First-principles data

According to transition-state theory on optB88-vdW//r2SCAN+rVV10 (no better than guessing on published processes), the initial uptake of MoO2Cl2 with no inhibitor on bare Mo(110) versus bare amorphous HfO2 (P_prec = 10 Pa) (remark: r2SCAN+rVV10 missed its lab check on sticking probabilities; first steps on ideal surfaces, not a film's selectivity; one patch of a glass that a learned potential made; this approach missed its lab check on selectivity; uptake on Mo(110) may be too high; uptake on bare HfO2 may be too high) has a log10 of the uptake rate on Mo(110) over that on bare HfO2 (250 °C) of 0.0 and a log10 of the uptake rate on Mo(110) over that on bare HfO2 (400 °C) of 0.0.